| Formula | Space group | Theory | Bulk modulus B0 [GPa] |
|---|---|---|---|
| tetragonal V-Pd-Cu compound V₃PdCu | I4mm | PET-OMat-S (machine-learned potential) | 176 |